Computed values

SevenNet-l3i5 (machine-learned potential) predicts that VTa3CN3 in P3m1 has a formation energy of -0.87 eV/atom.